Calculated properties

r2SCAN+rVV10 gives a shorted capacitor of wurtzite Al0.67Sc0.33N (0001) on Pt(111) and under Nb-ended NbN(111) (8 cation planes thick, ordered alloy with zigzag chains of the rarer cation, fcc Pt and rock-salt NbN strained to fit the film, abrupt single-domain model, polarized toward the top interface, at the interface that the polarization points away from) (remark: not checked against measurements; the top electrode is strained by up to 5.0%) an areal density of contacts from the film's N to the electrode's Pt of 10.9 per nm², a shortest length of contacts from the film's N to the electrode's Pt of 2.10 Å, a mean length of contacts from the film's N to the electrode's Pt of 2.15 Å, an areal density of contacts from the film's Sc to the electrode's Pt of 14.5 per nm², a shortest length of contacts from the film's Sc to the electrode's Pt of 2.63 Å and a mean length of contacts from the film's Sc to the electrode's Pt of 3.29 Å.